{"formula": "Si(100)-(2×1), with one H on each dimer atom, then modified (added HCl: 3.4 per nm²)", "case": "recoil ejection of H from the surface, kick along the outward normal to the H atom, which has 1 H-Si bond to the surface and lies 2.10 Å below the highest atom, 1.18 nm² cell at 0 K, one trajectory after a recoil of 3.711 eV", "xc": "r2SCAN molecular dynamics", "restoring force on H at 2.14 fs [eV/Å]": 2.97, "restoring force on H at 4.96 fs [eV/Å]": 2.45, "restoring force on H at 9.23 fs [eV/Å]": 0.77, "restoring force on H at 15.25 fs [eV/Å]": 0.30, "restoring force on H at 22.88 fs [eV/Å]": 0.11, "restoring force on H at 33.13 fs [eV/Å]": 0.04}
{"formula": "GaN(0001), with H on three in four of the top Ga atoms", "case": "recoil ejection of H from the surface, kick along the outward normal to the H atom, which has 1 H-Ga bond to the surface and is outermost, 1.05 nm² cell at 0 K, one trajectory after a recoil of 3.63 eV", "xc": "r2SCAN molecular dynamics", "restoring force on H at 2.15 fs [eV/Å]": 2.70, "restoring force on H at 4.93 fs [eV/Å]": 2.24, "restoring force on H at 9.04 fs [eV/Å]": 0.79, "restoring force on H at 13.83 fs [eV/Å]": 0.39}
{"formula": "Si0.5Ge0.5(100)-(2×1), with one H on each dimer atom, then modified (added HCl: 4.9 per nm²)", "case": "recoil ejection of H from the surface, kick along the outward normal to the H atom, which has 1 H-Ge bond to the surface and lies 1.98 Å below the highest atom, 1.22 nm² cell at 0 K, one trajectory after a recoil of 3.443 eV", "xc": "r2SCAN molecular dynamics", "restoring force on H at 2.22 fs [eV/Å]": 2.87, "restoring force on H at 5.2 fs [eV/Å]": 2.33, "restoring force on H at 9.7 fs [eV/Å]": 0.67, "restoring force on H at 15.96 fs [eV/Å]": 0.21, "restoring force on H at 25.19 fs [eV/Å]": 0.03, "restoring force on H at 33.93 fs [eV/Å]": 0.00}